beta-N4Si3, substitutional Er on the Si site (Er_Si) by HSE06 hybrid DFT (remark: not checked against measurements) => zero-phonon line (ZPL) for electron capture at q = 0 5.14 eV, E_rel (e⁻ capture at q = 0) 2.16 eV, PL peak position for radiative electron capture by the 0 charge state 2.99 eV, emission FWHM at 300 K for electron capture in charge state 0 0.94 eV
monoclinic As2Se3 [C2/m], substitutional Ru on the As site (Ru_As), Wyckoff position 4i, 6-fold coordinated by Se, average bond length 2.68 Å by DD-RSH-CAM (remark: may be too deep; this method missed its lab check on levels) => zero-phonon line for hole capture in charge state -1 0.57 eV, relaxation energy E_rel (hole capture, initial charge -1) 0.12 eV, peak emission energy Eem for hole capture at charge -1 (if radiative) 0.45 eV, emission linewidth at 300 K for hole capture by the -1 charge state 0.19 eV
monoclinic Al7InN8 [Cm], substitutional Mg on the In site (Mg_In), ordered phase of the alloy by DD-RSH-CAM (remark: this method missed its lab check on levels) => zero-phonon line (ZPL) for electron capture at q = 0 3.98 eV, E_rel (e⁻ capture at q = 0) 0.92 eV, average phonon energy for electron capture in charge state 0 72 meV, lower bound to the Huang-Rhys S factor for electron capture at a centre in charge state 0 12.8, classical ΔEb for nonradiative electron capture at charge 0 2.55 eV, PL peak position for radiative electron capture by the 0 charge state 3.06 eV
tetragonal BaTiO3 [P4mm], Mo on Ba's site by DD-RSH-CAM (remark: the perfect host is probably unstable at 0 K) => zero-phonon line (ZPL) for electron capture at q = +4 2.24 eV, E_rel (e⁻ capture at q = +4) 1.23 eV, average phonon energy for electron capture in charge state +4 85 meV, lower bound to the Huang-Rhys S factor for electron capture at a centre in charge state +4 14.5, classical ΔEb for nonradiative electron capture at charge +4 0.21 eV, PL peak position for radiative electron capture by the +4 charge state 1.01 eV
Al2MgO4 spinel [Fd-3m], substitutional Na on the Mg site (Na_Mg) by HSE06 hybrid DFT (remark: a lower state may be missing; not checked against measurements) => zero-phonon line (ZPL) for electron capture at q = 0 6.17 eV, E_rel (e⁻ capture at q = 0) 1.33 eV, average phonon energy for electron capture in charge state 0 82 meV, lower bound to the Huang-Rhys S factor for electron capture at a centre in charge state 0 16.3, classical ΔEb for nonradiative electron capture at charge 0 4.39 eV, PL peak position for radiative electron capture by the 0 charge state 4.84 eV
hafnon (HfO4Si), substitutional Sn on the Si site (Sn_Si) by r2SCAN with HSE06 band edges => zero-phonon line for hole capture in charge state -2 5.25 eV, relaxation energy E_rel (hole capture, initial charge -2) 1.45 eV, average phonon energy for hole capture in charge state -2 59 meV, lower bound to the Huang-Rhys S factor for hole capture at a centre in charge state -2 24.5, ΔEb (classical, nonradiative hole capture, q = -2) 2.48 eV, emission linewidth at 300 K for hole capture by the -2 charge state 0.77 eV
zinc-blende CdS [F-43m], substitutional Zr on the Cd site (Zr_Cd) by DD-RSH-CAM => zero-phonon line for hole capture in charge state +1 2.26 eV, relaxation energy E_rel (hole capture, initial charge +1) 0.47 eV, average phonon energy for hole capture in charge state +1 37 meV, lower bound to the Huang-Rhys S factor for hole capture at a centre in charge state +1 12.7, ΔEb (classical, nonradiative hole capture, q = +1) 1.72 eV, peak emission energy Eem for hole capture at charge +1 (if radiative) 1.79 eV
t-O2Zr, substitutional Nb on the Zr site (Nb_Zr) by DD-RSH-CAM (remark: this method missed its lab check on levels) => zero-phonon line for hole capture in charge state 0 4.65 eV, relaxation energy E_rel (hole capture, initial charge 0) 1.26 eV, average phonon energy for hole capture in charge state 0 73 meV, lower bound to the Huang-Rhys S factor for hole capture at a centre in charge state 0 17.2, ΔEb (classical, nonradiative hole capture, q = 0) 2.29 eV, peak emission energy Eem for hole capture at charge 0 (if radiative) 3.39 eV
B-Ta2O5 [C2/c], interstitial Pt by r2SCAN with HSE06 band edges (remark: a lower state may be missing) => zero-phonon line for hole capture in charge state +2 2.40 eV, relaxation energy E_rel (hole capture, initial charge +2) 1.27 eV, average phonon energy for hole capture in charge state +2 45 meV, lower bound to the Huang-Rhys S factor for hole capture at a centre in charge state +2 28.1, ΔEb (classical, nonradiative hole capture, q = +2) 0.25 eV, emission linewidth at 300 K for hole capture by the +2 charge state 0.67 eV
cubic AlP, substitutional Na on the Al site (Na_Al) by HSE06 hybrid DFT => zero-phonon line (ZPL) for electron capture at q = -1 1.12 eV, E_rel (e⁻ capture at q = -1) 0.30 eV, average phonon energy for electron capture in charge state -1 40 meV, lower bound to the Huang-Rhys S factor for electron capture at a centre in charge state -1 7.5, classical ΔEb for nonradiative electron capture at charge -1 0.57 eV, PL peak position for radiative electron capture by the -1 charge state 0.82 eV
α-quartz O2Si, substitutional Se on the O site (Se_O) by r2SCAN with HSE06 band edges => zero-phonon line (ZPL) for electron capture at q = +1 5.61 eV, E_rel (e⁻ capture at q = +1) 0.99 eV, average phonon energy for electron capture in charge state +1 85 meV, lower bound to the Huang-Rhys S factor for electron capture at a centre in charge state +1 11.7, classical ΔEb for nonradiative electron capture at charge +1 5.40 eV, emission FWHM at 300 K for electron capture in charge state +1 0.71 eV
4H-CSi [P6_3mc], substitutional Nb on the C site (Nb_C), Wyckoff 2a site, 4-fold coordinated by Si, mean neighbour distance 1.89 Å by r2SCAN with HSE06 band edges => zero-phonon line (ZPL) for electron capture at q = +2 1.72 eV, E_rel (e⁻ capture at q = +2) 0.27 eV, average phonon energy for electron capture in charge state +2 77 meV, lower bound to the Huang-Rhys S factor for electron capture at a centre in charge state +2 3.5, classical ΔEb for nonradiative electron capture at charge +2 1.93 eV, emission FWHM at 300 K for electron capture in charge state +2 0.36 eV
hexagonal GeO2, substitutional W on the Ge site (W_Ge) by DD-RSH-CAM => zero-phonon line for hole capture in charge state +1 4.68 eV, relaxation energy E_rel (hole capture, initial charge +1) 1.58 eV, average phonon energy for hole capture in charge state +1 86 meV, lower bound to the Huang-Rhys S factor for hole capture at a centre in charge state +1 18.2, ΔEb (classical, nonradiative hole capture, q = +1) 1.52 eV, peak emission energy Eem for hole capture at charge +1 (if radiative) 3.10 eV
tetragonal GeSi3 [P-4m2], substitutional K on the Si site (K_Si), ordered alloy, Wyckoff position 2g with 2 Si and 2 Ge neighbors at an average distance of 2.38 Å by HSE06 hybrid DFT (remark: may be too deep; this method missed its lab check on levels) => zero-phonon line (ZPL) for electron capture at q = +1 0.73 eV
C [Fd-3m], interstitial Cu by HSE06 hybrid DFT (remark: a lower state may be missing; this method missed its lab check on levels) => zero-phonon line for hole capture in charge state 0 3.28 eV, relaxation energy E_rel (hole capture, initial charge 0) 0.58 eV, average phonon energy for hole capture in charge state 0 59 meV, ΔEb (classical, nonradiative hole capture, q = 0) 3.11 eV, peak emission energy Eem for hole capture at charge 0 (if radiative) 2.70 eV, emission linewidth at 300 K for hole capture by the 0 charge state 0.49 eV
β-Ga2O3 [C2/m], interstitial Cu (Cu_i) by DD-RSH-CAM (remark: a lower state may be missing; this method missed its lab check on levels) => zero-phonon line for hole capture in charge state +1 3.38 eV, relaxation energy E_rel (hole capture, initial charge +1) 1.41 eV, average phonon energy for hole capture in charge state +1 54 meV, lower bound to the Huang-Rhys S factor for hole capture at a centre in charge state +1 26.3, ΔEb (classical, nonradiative hole capture, q = +1) 0.69 eV, peak emission energy Eem for hole capture at charge +1 (if radiative) 1.97 eV
trigonal Te [P3121], interstitial Ta by DD-RSH-CAM (remark: an unsure finite-size correction; a lower state may be missing; a charge may not be stable; this method missed its lab check on levels) => zero-phonon line for hole capture in charge state +1 0.29 eV, relaxation energy E_rel (hole capture, initial charge +1) 0.11 eV, average phonon energy for hole capture in charge state +1 11 meV, lower bound to the Huang-Rhys S factor for hole capture at a centre in charge state +1 9.9, ΔEb (classical, nonradiative hole capture, q = +1) 0.07 eV
ferroelectric LiO3Ta, interstitial Ni (Ni_i) by r2SCAN with HSE06 band edges (remark: a lower state may be missing; a charge may not be stable) => zero-phonon line (ZPL) for electron capture at q = +3 3.62 eV, E_rel (e⁻ capture at q = +3) 1.18 eV, average phonon energy for electron capture in charge state +3 68 meV, lower bound to the Huang-Rhys S factor for electron capture at a centre in charge state +3 17.3, classical ΔEb for nonradiative electron capture at charge +3 1.27 eV, emission FWHM at 300 K for electron capture in charge state +3 0.72 eV
monoclinic HfO2 [P21/c], C on Hf's site by r2SCAN with HSE06 band edges => zero-phonon line for hole capture in charge state -2 4.06 eV, relaxation energy E_rel (hole capture, initial charge -2) 2.78 eV, average phonon energy for hole capture in charge state -2 45 meV, lower bound to the Huang-Rhys S factor for hole capture at a centre in charge state -2 61.8, ΔEb (classical, nonradiative hole capture, q = -2) 0.15 eV, emission linewidth at 300 K for hole capture by the -2 charge state 0.99 eV
1T-HfS2 [P-3m1], Ru on Hf's site by r2SCAN+rVV10 with HSE06 band edges => zero-phonon line (ZPL) for electron capture at q = 0 1.16 eV, E_rel (e⁻ capture at q = 0) 0.35 eV, average phonon energy for electron capture in charge state 0 27 meV, lower bound to the Huang-Rhys S factor for electron capture at a centre in charge state 0 13.2, classical ΔEb for nonradiative electron capture at charge 0 0.46 eV, emission FWHM at 300 K for electron capture in charge state 0 0.33 eV
2H-S2W [P6_3/mmc], interstitial P (P_i) by HSE06 hybrid DFT (remark: a lower state may be missing; this method missed its lab check on levels) => zero-phonon line (ZPL) for electron capture at q = 0 1.44 eV, E_rel (e⁻ capture at q = 0) 0.08 eV, average phonon energy for electron capture in charge state 0 40 meV, lower bound to the Huang-Rhys S factor for electron capture at a centre in charge state 0 2.0, classical ΔEb for nonradiative electron capture at charge 0 5.94 eV, PL peak position for radiative electron capture by the 0 charge state 1.36 eV
tetragonal F2Mg, substitutional As on the Mg site (As_Mg) by HSE06 hybrid DFT => zero-phonon line for hole capture in charge state 0 6.15 eV, relaxation energy E_rel (hole capture, initial charge 0) 2.43 eV, average phonon energy for hole capture in charge state 0 46 meV, lower bound to the Huang-Rhys S factor for hole capture at a centre in charge state 0 53.0, ΔEb (classical, nonradiative hole capture, q = 0) 1.42 eV, peak emission energy Eem for hole capture at charge 0 (if radiative) 3.72 eV
zinc-blende BP [F-43m], F on P's site by r2SCAN with HSE06 band edges => zero-phonon line (ZPL) for electron capture at q = +1 1.12 eV, E_rel (e⁻ capture at q = +1) 0.08 eV, emission FWHM at 300 K for electron capture in charge state +1 0.15 eV
2H-WSe2 [P63/mmc], B on Se's site by HSE06 hybrid DFT => zero-phonon line (ZPL) for electron capture at q = 0 1.27 eV, E_rel (e⁻ capture at q = 0) 0.09 eV, average phonon energy for electron capture in charge state 0 48 meV, lower bound to the Huang-Rhys S factor for electron capture at a centre in charge state 0 2.0, classical ΔEb for nonradiative electron capture at charge 0 3.67 eV, PL peak position for radiative electron capture by the 0 charge state 1.18 eV